DFT (PBEsol) predicts that a neutral antimony-on-aluminum antisite in AlInAsSb [P3m1] (36-atom cell, from the pure elements) (remark: doubtful: it includes the strain energy of another functional's geometry) has a formation energy E_f of 1.61 eV.
MS2 gives a neutral missing oxygen atom (6-fold site) in NaCsH₂O₂ [Pm] (48-atom cell, from the pure elements) (remark: doubtful: it includes the strain energy of another functional's geometry) a formation energy E_f of 3.46 eV.
MACE-MPA-0 (machine-learned potential) gives a neutral Te vacancy (site 1 of 4) in Sb2Te3 [Immm] (30-atom cell, Te-rich) a formation energy E_f of 0.08 eV.
DFT-LDA gives a neutral H interstitial in Ga2PSb [R3m] (28-atom cell, from the pure elements) (remark: doubtful: it includes the strain energy of another functional's geometry) a formation energy E_f of 0.66 eV.
DFT (PBEsol) gives a neutral Ge vacancy in diamond-cubic Ge [Fd-3m] (32-atom cell, from the pure elements) a formation energy E_f of 2.50 eV. When Ge (Fd-3m) is measured, the vacancy formation energy is 2.01 eV.
DFT (PBEsol) predicts that a neutral Al vacancy in Al2Pd3 [I4/mmm] (25-atom cell, Al-rich) (remark: doubtful: it includes the strain energy of another functional's geometry) has a formation energy E_f of 2.66 eV.
r2SCAN meta-GGA predicts that a neutral missing magnesium atom (site 1 of 3) in ordered Mg₀.₅Zn₀.₅O [P3m1] (48-atom cell, from the pure elements) has a formation energy E_f of 8.27 eV.
r2SCAN meta-GGA gives a neutral magnesium-on-indium antisite (next to 6 In and 6 Zr) in InZrMgC [P6̄m2] (32-atom cell, from the pure elements) a formation energy E_f of 1.09 eV.
DFT (PBE) predicts that a neutral missing oxygen atom in LiNbO3-type lithium tantalate (40-atom cell, from the pure elements) has a formation energy E_f of 6.38 eV.
vdW-DF gives a neutral Mo vacancy (next to 3 S and 3 Te) in Mo2S3Te [P3m1] (24-atom cell, from the pure elements) (remark: doubtful: it includes the strain energy of another functional's geometry) a formation energy E_f of 2.83 eV.
TPSS gives a neutral titanium-on-hafnium antisite in TiHfN [Pmn2₁] (24-atom cell, from the pure elements) (remark: doubtful: it includes the strain energy of another functional's geometry) a formation energy E_f of 0.01 eV.
PET-OMat-S (machine-learned potential) predicts that a neutral missing phosphorus atom in ordered InP₀.₂₅As₀.₇₅ [R3m] (32-atom cell, from the pure elements) has a formation energy E_f of 2.07 eV.
r2SCAN meta-GGA gives a neutral phosphorus self-interstitial in Al₅GaP₃As₃ [P3m1] (48-atom cell, from the pure elements) a formation energy E_f of 3.49 eV.
vdW-DF-cx gives neutral fluorine at an interstitial site in 1T-platinum diselenide (27-atom cell, Se-rich) (remark: doubtful: it includes the strain energy of another functional's geometry) a formation energy E_f of -0.24 eV.
r²SCAN+rVV10 predicts that a neutral missing sulfur atom in ordered MoS₀.₅Se₁.₅ [P3m1] (24-atom cell, from the pure elements) (remark: doubtful: it includes the strain energy of another functional's geometry) has a formation energy E_f of 3.50 eV.
PET-MAD-S 1.6 (machine-learned potential) gives a neutral tungsten-on-niobium antisite in Nb₂W [P3̄m1] (under +1% of biaxial strain in the (0001) plane ({111} on the underlying cubic axes), 27-atom cell, W-rich) a formation energy E_f of -0.14 eV.
MACE-MPA-0 (machine-learned potential) predicts that neutral hydrogen at an interstitial site in Zn₂SrSb₂ [P3̄m1] (30-atom cell, from the pure elements) has a formation energy E_f of 0.84 eV.
DFT (PBEsol) gives a neutral missing magnesium atom (6-fold site) in Mg₂SiGeO₆ [Cm] (30-atom cell, from the pure elements) (remark: doubtful: it includes the strain energy of another functional's geometry) a formation energy E_f of 8.30 eV.
SevenNet-0 (machine-learned potential) predicts that a neutral aluminum-on-nickel antisite (14-fold site) in Al₆Ni₃Co₂Ir [I4/mmm] (24-atom cell, from the pure elements) has a formation energy E_f of 0.70 eV.
DFT (PBE) gives a neutral Zn-on-Cd antisite in CdZn3O4 [P3m1] (32-atom cell, from the pure elements) a formation energy E_f of -1.08 eV.
DFT-LDA predicts that a neutral missing iron atom in NiFe₂ [I4/mmm] (under -0.5% of biaxial strain in the (001) plane, 27-atom cell, Fe-rich) has a formation energy E_f of 2.07 eV.
RPBE predicts that a neutral aluminum-on-silicon antisite in Al₂CuSiN₄ [P6̄m2] (32-atom cell, from the pure elements) (remark: doubtful: it includes the strain energy of another functional's geometry) has a formation energy E_f of -0.34 eV.
DFT (PBE) predicts that a neutral Ta vacancy in VTaC2 [R-3m] (28-atom cell, from the pure elements) has a formation energy E_f of 4.15 eV.
SevenNet-l3i5 (machine-learned potential) predicts that a neutral missing niobium atom in NbTaC [P3m1] (27-atom cell, from the pure elements) has a formation energy E_f of 4.17 eV.
DFT (PBE) gives a neutral missing selenium atom in Cd₃S₂Se [P3m1] (24-atom cell, from the pure elements) (remark: doubtful: it includes the strain energy of another functional's geometry) a formation energy E_f of 2.17 eV.
DFT (PBEsol) predicts that a neutral missing zirconium atom in W₂Zr [I4₁/amd] (under -2.4% of biaxial strain in the (001) plane, 24-atom cell, W-rich) (remark: doubtful: it includes the strain energy of another functional's geometry) has a formation energy E_f of 6.37 eV.
DFT-LDA gives a neutral missing nitrogen atom (site 3 of 4) in ordered In₀.₂₅Ga₀.₇₅N [P3m1] (32-atom cell, from the pure elements) (remark: doubtful: it includes the strain energy of another functional's geometry) a formation energy E_f of 3.37 eV.
DFT (PBE) gives a neutral missing oxygen atom (site 3 of 3) in Zn₂MgO₃ [Cmc2₁] (24-atom cell, from the pure elements) a formation energy E_f of 4.64 eV.
LAK predicts that a neutral missing nitrogen atom (next to 1 Ge and 3 Sn) in ordered Ge₀.₅Sn₂.₅N₄ [F4̄3m] (28-atom cell, from the pure elements) (remark: doubtful: it includes the strain energy of another functional's geometry) has a formation energy E_f of 1.86 eV.
rev-vdW-DF2 predicts that a neutral tellurium self-interstitial in ordered W₀.₅Mo₀.₅Te₂ [P6̄m2] (under -1.5% of biaxial strain in the (0001) plane, 24-atom cell, from the pure elements) has a formation energy E_f of 4.19 eV.
DFT-LDA gives a neutral Zn vacancy in ZnTe [Imm2] (under -3% of biaxial strain in the (110) plane, 32-atom cell, Te-rich) (remark: doubtful: it includes the strain energy of another functional's geometry) a formation energy E_f of 1.49 eV.
DFT (PBEsol) gives a neutral Te interstitial in MoReS2Te2 [Imm2] (24-atom cell, from the pure elements) a formation energy E_f of 3.59 eV.